Simulation summary

Task: estimate the DD-r²SCANH result for a neutral Bi vacancy (8-fold site) in Ba5Bi2O2 (space group P4/mmm) (36-atom cell).
Answer: calculated widest band gap in the vicinity of the Fermi level 0.302 eV and maximum local spin moment 0.014 μ_B

Task: estimate the LDA result for TaSn4Se10 (space group P-3m1).
Answer: near-Fermi-level density of states (DOS, window half-width ≈ 0.4 eV) 0.210 states/eV per atom